{"formula": "Zr5In", "sg": "Cmmm", "case": "(010) surface, 20.4 Å film", "xc": "vdW-DF3-opt2", "work function [eV]": 4.18}
{"formula": "Bi2SnIn2Ca", "sg": "Pmc2_1", "case": "(110) surface plane, 12.7 Å film", "xc": "hybrid DFT (HSE06)", "work function [eV]": 3.21}
{"formula": "Zr3Ni2Ge4", "sg": "C2/m", "case": "(010) surface plane, 8.0 Å film", "xc": "DFT (PBEsol)", "density of states within about 0.2 eV of the Fermi level [states/eV per atom]": 0.533}
{"formula": "Nb4Ta3", "sg": "I4/mmm", "xc": "DFT (r2SCAN)", "lattice constant a [Å]": 3.303, "lattice constant c [Å]": 23.12, "density [g/cm³]": 12.04, "mean distance to the nearest neighbour [Å]": 2.857, "shortest distance between two atoms [Å]": 2.850}
{"formula": "Ni2PtSi3", "sg": "R3m", "case": "Sn_{Si} (site 1 of 3), 1 in 12", "xc": "DFT (r2SCAN)", "lattice constant a [Å]": 3.727, "lattice constant c [Å]": 20.86, "mean distance from the doped site to its 10 nearest neighbours [Å]": 2.735, "change in volume per atom [%]": 2.737}
{"formula": "HfTi2Si2", "sg": "P4/mbm", "case": "(100) surface, 10.3 Å film", "xc": "DFT (LDA)", "calculated band gap [eV]": 0.00}
{"formula": "In6MgCa2", "case": "(10-10) film, about 11 Å thick (on the ordered crystal's own axes), with Ga for the outermost In", "xc": "DFT (PBEsol)", "calculated band gap [eV]": 0.00}
{"formula": "BaCaAu2As2", "sg": "P-3m1", "xc": "MS1", "remark": "doubtful: it includes the strain energy of another functional's geometry", "energy of formation [eV per atom]": -1.00}
{"formula": "Ni4Pt5Fe4", "sg": "P-1", "case": "neutral Fe_{Pt} (next to 4 Fe and 8 Pt), 26-atom cell", "xc": "DFT (r2SCAN)", "density of states within about 0.4 eV of the Fermi level [states/eV per atom]": 0.694, "spin polarisation near the Fermi level [%]": -59.97, "net spin moment of the cell [μB]": 37.96, "largest spin moment on one atom [μB]": 3.328}
{"formula": "SnMoSe4", "sg": "Pmmn", "xc": "rev-vdW-DF2", "energy of formation [eV per atom]": -0.27}
{"formula": "WSTe", "sg": "Pmma", "case": "sheet, 3 layers", "xc": "rVV10", "calculated smallest direct gap [eV]": 1.039}
{"formula": "PtGeS2Se", "sg": "C2/m", "case": "P_{S} (2-fold site), 12.5% P", "xc": "hybrid DFT (HSE06)", "calculated gap between filled and empty levels [eV]": 0.950, "net spin moment of the cell [μB]": 1, "largest spin moment on one atom [μB]": 0.469}
{"formula": "MoHf2Ti2C5", "sg": "R-3m", "case": "Zr_{Hf}, 1 in 8", "xc": "r²SCAN+SOC", "remark": "doubtful: it includes the strain energy of another functional's geometry", "substitution energy [eV]": 0.21}
{"formula": "ZnO", "sg": "P3m1", "case": "neutral Zn vacancy (site 1 of 6), 36-atom cell", "xc": "hybrid DFT (HSE06)", "remark": "doubtful: the moment doesn't fit the electron count, so bands are partly filled on this k-mesh", "calculated widest gap near the Fermi level [eV]": 1.746, "calculated gap between filled and empty levels [eV]": 0.000, "net spin moment of the cell [μB]": 1.012, "largest spin moment on one atom [μB]": 0.366, "measured": "undoped ZnO (hexagonal): band gap 3.3 eV (298 K, direct, approximate)"}
{"formula": "AlB3P3As", "sg": "Pm", "case": "neutral Va_{B} (next to 4 P), 32-atom cell", "xc": "hybrid DFT (HSE06)", "calculated widest gap near the Fermi level [eV]": 0.785, "calculated gap between filled and empty levels [eV]": 0.000}
{"formula": "Sc5PS4", "sg": "Immm", "case": "(001) surface plane, 9.1 Å film", "xc": "HISS", "work function [eV]": 2.97}
{"formula": "NiCoSi", "sg": "Pnma", "case": "(001) surface plane, 7.0 Å film", "xc": "DFT (LDA)", "work function [eV]": 4.80}
{"formula": "SnPbK2As2", "sg": "P3m1", "xc": "r²SCAN+rVV10+SOC", "remark": "doubtful: it includes the strain energy of another functional's geometry", "energy of formation [eV per atom]": -0.46}
{"formula": "LaBaSi2", "sg": "Cmcm", "case": "(100) surface plane, 9.1 Å film", "xc": "PET-MAD-S 1.6 (machine-learned potential)", "surface energy [J/m²]": 1.02}
{"formula": "Sn2Ni3", "sg": "C2/m", "xc": "DFT (r2SCAN)", "lattice constant a [Å]": 9.040, "lattice constant b [Å]": 5.219, "lattice constant c [Å]": 7.180}
{"formula": "YPdAs", "sg": "P4/nmm", "xc": "r²SCAN+SOC", "density of states within about 0.4 eV of the Fermi level [states/eV per atom]": 0.104}
{"formula": "Al2Cu3", "sg": "R-3m", "case": "(10-11) surface plane, 7.0 Å film", "xc": "DFT (r2SCAN)", "work function [eV]": 4.29}
{"formula": "Sn3HfO8", "sg": "P2", "case": "N_{O} (site 4 of 4), 1 in 16", "xc": "DFT (PBEsol)", "net spin moment of the cell [μB]": 1, "largest spin moment on one atom [μB]": 0.699}
{"formula": "BiCs2F6", "sg": "P-3m1", "xc": "DFT (PBEsol)", "remark": "doubtful: the average over energy may be far from the value at the Fermi level itself, and can even change the other way", "density of states within about 0.2 eV of the Fermi level [states/eV per atom]": 0.566}
{"formula": "AlBiB2O6", "sg": "C2", "xc": "DFT (PBEsol)", "energy of formation [eV per atom]": -2.35}
{"formula": "Sn2MnSbO8", "sg": "Cmmm", "case": "Al_{Sn}, 1 in 4", "xc": "DFT (r2SCAN)", "density of states within about 0.4 eV of the Fermi level [states/eV per atom]": 0.070, "spin polarisation near the Fermi level [%]": 90.82, "net spin moment of the cell [μB]": 7, "largest spin moment on one atom [μB]": 3.434}
{"formula": "C14 WBe2", "sg": "P6_3/mmc", "case": "neutral Be_{W}, 36-atom cell", "xc": "rSCAN", "density of states within about 0.4 eV of the Fermi level [states/eV per atom]": 0.247}
{"formula": "GaAlZn4Ag2Se8", "sg": "Amm2", "xc": "optPBE-vdW", "hole mass (harmonic mean over directions) [m_e]": 0.227, "energy of mixing from AgZn2AlSe4 and AgZn2GaSe4 in the I-42m structure [meV/atom]": 0.132}
{"formula": "Cu2AuPd2", "case": "(001) film, about 9 Å thick ({110} on the underlying tetragonal axes), with Pt for the outermost Pd", "xc": "HSEsol", "density of states within about 0.2 eV of the Fermi level [states/eV per atom]": 0.286}
{"formula": "Ag5Pd4", "sg": "I4/mmm", "case": "(001) surface plane, 7.9 Å film", "xc": "r²SCAN+D3(BJ)", "surface energy [J/m²]": 1.77}
{"formula": "Pb4Mg3Se7", "sg": "C2/m", "xc": "vdW-DF2", "hole mass (harmonic mean over directions) [m_e]": 0.374}
{"formula": "FeBa3Sb2O6", "sg": "P-3m1", "case": "(10-10) surface plane, 15.0 Å film", "xc": "DFT (r2SCAN)", "remark": "not the ground state", "net moment [μB per atom]": 0.35}